Within r2SCAN+rVV10, (diethylamino)trimethylsilane adsorbed on non-crystalline SiO2 with 4.1 surface OH groups per square nanometer (1.45 nm² supercell) (remark: not checked against measurements; one patch of a glass that a learned potential made; the slab has a lower form) is found to have a molecular adsorption energy, E(surface + molecule) − E(surface) − E(molecule) of -1.06 eV.